| Crystal | System | Functional | Remark | Quadrupole coupling C_Q of ¹⁷O [MHz] |
|---|---|---|---|---|
| amorphous InGaZnO4 | O atom (bonded to 1 Ga and 2 Zn at 1.82 to 1.98 Å), defect-free, quenched sample 1 | LAK on r²SCAN geometries | such values missed their lab check; a learned potential made the glass | 4.46 |